formula  symmetry  theory  remark  result
MgSe2(100) (Pa-3)/MgO(100) (Fm-3m) heterojunction  -  r2SCAN+rVV10 with HSE06 band edges  -  Ev(MgSe2) - Ev(MgO) 0.455 eV; Ec(MgSe2) - Ec(MgO) -3.57 eV
PtTeS on PbI2  -  r2SCAN+rVV10  -  binding energy per unit area 11.2 meV/Å^2; interlayer spacing 3.50 Å; interface dipole potential step 0.198 eV
NaScO2(0001) (R-3m)/Si3N4(10-10) (P31c) heterojunction  -  r2SCAN+rVV10 with HSE06 band edges  -  Ev(NaScO2) - Ev(Si3N4) -0.729 eV; Ec(NaScO2) - Ec(Si3N4) -1.09 eV
Ag(100) (Fm-3m) grown on SrS2(112) (I4/mcm)  -  r2SCAN+rVV10  -  shortest interfacial contact distance 2.50 Å; interfacial dipole energy 1.07 eV
NbO(110) (Pm-3m) grown on Bi2O2Se(103) (I4/mmm)  -  r2SCAN+rVV10  -  shortest interfacial contact distance 1.98 Å; interfacial dipole energy -1.02 eV
KCl(110) covered by TiAl(101)  -  r2SCAN+rVV10 with HSE06 band edges  -  n-type barrier height 1.38 eV
tetragonal SrPd2Si2(001) surface  I4/mmm, #139  DFT (r2SCAN)  -  surface energy σ 1.1 J m⁻²
Ta2N(10-10) (P-31m) grown on Cu(110) (Fm-3m), fit 4  -  r2SCAN+rVV10  -  work of separation per unit area 3.28 J m⁻²; shortest interfacial contact distance 2.00 Å; contact potential difference -0.287 eV
Ca2Sn(100) (Pnma) grown on Sb2TeSe2(0001) (R3m)  -  r2SCAN+rVV10  -  work of separation per unit area 0.941 J m⁻²; shortest interfacial contact distance 2.95 Å
Si0.75Ge0.25/Si0.4375Ge0.5625 on Si(001)  -  HSE06 + spin-orbit coupling  -  Ec(Si0.4375Ge0.5625) - Ec(Si0.75Ge0.25) 0.121 eV; Ev(Si0.75Ge0.25) - Ev(Si0.4375Ge0.5625) -0.323 eV; theoretical Eg(Si0.75Ge0.25) 0.935 eV; theoretical Eg(Si0.4375Ge0.5625) 0.733 eV
BaCu2S2(100) (Pnma) grown on Si(111) (Fd-3m), fit 3  -  r2SCAN+rVV10  -  work of separation per unit area 2.12 J m⁻²; shortest interfacial contact distance 2.22 Å; interfacial dipole energy -0.163 eV
P4/mmm TiAl(001) on R3m InSe(0001), fit 2  -  r2SCAN+rVV10  -  shortest interfacial contact distance 2.49 Å; interfacial dipole energy -0.431 eV
Al(100) (Fm-3m) grown on Ba2OTe(001) (P4/nmm)  -  r2SCAN+rVV10  this method failed a lab check: work of separation  work of separation per unit area 0.473 J m⁻²
F-43m GaAs(100) on I4/mcm RbN3(112)  -  r2SCAN+rVV10  -  work of separation per unit area 0.492 J m⁻²; shortest interfacial contact distance 2.15 Å; interfacial dipole energy 2.25 eV
Ni2In3(01-11) (P-3m1) on top of Ca4Bi2O(001) (I4/mmm)  -  r2SCAN+rVV10 with HSE06 band edges  this method failed a lab check: a barrier's change between two metals on one substrate  n-type barrier height 0.883 eV; p-type barrier height 0.0403 eV
R3m Sb2TeSe2(0001) on Fm-3m HfO2(111)  -  r2SCAN+rVV10 with HSE06 band edges  -  Ev(Sb2TeSe2) - Ev(HfO2) 2.88 eV; Ec(Sb2TeSe2) - Ec(HfO2) -2.05 eV